Calculated properties

| Formula | Symmetry | Functional | Remark | Energy of mixing from InAlN2 and ScAlN2 in the P3m1 structure [meV/atom] |
|---|---|---|---|---|
| ScIn2Al3N6 | #156 | DFT (LDA) | doubtful: it includes the strain energy of another functional's geometry | 4.558 |